Computed values

SevenNet-l3i5 (machine-learned potential) gives CoPt2Ni [P2/m] (+2.4% biaxial strain in the (001) plane) an average volume per atom of 13.9 A^3/atom. HSE06 predicts that C15b HfNi5 has an average volume per atom of 12.4 A^3/atom. GGA-PBEsol predicts that CuGa3Bi2Se2 [P-4m2] has an average volume per atom of 26.4 A^3/atom. EAM (force field) predicts that L12 Cu3Ag has an average volume per atom of 13.5 A^3/atom. GGA-PBEsol predicts that orthorhombic Hg2 Se1 Te2 Zn1 [Imm2, No. 44] (at 3 GPa) has an average volume per atom of 28.6 A^3/atom. rVV10 gives monoclinic Si1 Te2 [P21/c, No. 14] an average volume per atom of 33.8 A^3/atom. PET-OMat-S (machine-learned potential) predicts that rhombohedral ordered Ga0.4Al0.6P0.2As0.8 [R3m, No. 160] has an average volume per atom of 23.1 A^3/atom. SevenNet-0 (machine-learned potential) predicts that Ti2CAs [R3m] has an average volume per atom of 13.5 A^3/atom. SCAN+rVV10 gives cubic Al2 O1 Y6 [Fm-3m, No. 225] an average volume per atom of 24.1 A^3/atom. r2SCAN+rVV10 predicts that 2H-SnS2 [P-3m1] (-0.8% biaxial strain in the (10-10) plane) has an average volume per atom of 22.7 A^3/atom. r²SCAN gives orthorhombic Mo1 O3 Y1 [Pnma, No. 62] (uniaxial strain ∥ [001]: -1.2%) (remark: not the ground state) an average volume per atom of 12.2 A^3/atom. HSE06 predicts that triclinic Cs2 O5 S1 Se1 [P1, No. 1] has an average volume per atom of 25.1 A^3/atom.